DFT results

Compound; System; Functional; Remark; Result
reaction Ru(Me-amd)2* + H* → Ru(Me-amd)* + HMe-amd* on Ru(10-15); HMe-amd: N,N'-dimethylacetamidine, Me-amd: N,N'-dimethylacetamidinate; harmonic transition-state theory on rev-vdW-DF2; "this method missed its lab check on barriers; the barrier may be far too high, as the path may not begin at the reactant's lowest pose"; "log10 of the forward reaction rate per site in s⁻¹ at unit coverages and 200 °C -2.1; log10 of the forward reaction rate per site in s⁻¹ at unit coverages and 300 °C 0.7; log10 of the forward reaction rate per site in s⁻¹ at unit coverages and 400 °C 2.6"
the reaction cyclo[CH(O)CH2CH2CHCHCH]* → chd* + O* on Mo(110); chd: 1,3-cyclohexadiene; harmonic transition-state theory on RPBE//rev-vdW-DF2; -; "decadic logarithm of the forward rate coefficient in s⁻¹ at 200 °C 10.1; decadic logarithm of the forward rate coefficient in s⁻¹ at 300 °C 10.8; decadic logarithm of the forward rate coefficient in s⁻¹ at 400 °C 11.2; log10 kb (s⁻¹ per site, unit coverages) at 300 °C -1.7"